| formula | symmetry | system | functional | remark | result |
|---|---|---|---|---|---|
| diamond-cubic germanium | Fd-3m | (C_Ge–Bi_Ge) defect complex, expt. lattice, charge state 0, total spin 1/2, point group ≈ C3v | DD-PBE0 on HSE06 geometries | - | total bismuth spin population 0.06 electrons; total carbon spin population 0.29 electrons; total germanium spin population 0.65 electrons |
| diamond cubic silicon | - | (Pt_Si–Bi_Si) defect complex, net charge 0, electron spin 1/2, roughly Cs local symmetry | PBEsol on HSE06 geometries | the ground state is unsure | total bismuth spin population 0.10 electrons; total platinum spin population 0.17 electrons; total silicon spin population 0.73 electrons |